We ran DFT-PBEsol on Cs2ScGaTe4 in C2 and found that its low-frequency dielectric constant is 9.0.